## ZrS (P4/nmm), +0.8% biaxial strain in the (110) plane
HSE06 results
remark: doubtful
mean Fermi velocity: 5.068 10⁵ m/s

## CuAgZn (I4mm)
PBEsol results
remark: doubtful
mean Fermi velocity: 12.07 10⁵ m/s

## AlMo (Fd-3m)
LDA results
remark: doubtful
mean Fermi velocity: 4.518 10⁵ m/s

## ScIn (P4/mmm)
optPBE-vdW results
remark: doubtful
mean Fermi velocity: 2.866 10⁵ m/s

## SnIn3 (I4/mmm)
r²SCAN results
mean Fermi velocity: 12.52 10⁵ m/s
Drude plasma energy (mean over directions): 9.607 eV
Drude plasma energy (in the basal plane): 9.313 eV
Drude plasma energy (along c): 10.17 eV
resistivity times mean free path, ρλ (mean over directions): 7.902 10⁻¹⁶ Ω m²
resistivity times mean free path, ρλ (in the basal plane): 8.278 10⁻¹⁶ Ω m²

## RbSi (P3m1)
MN15-L results
remark: doubtful
mean Fermi velocity: 3.130 10⁵ m/s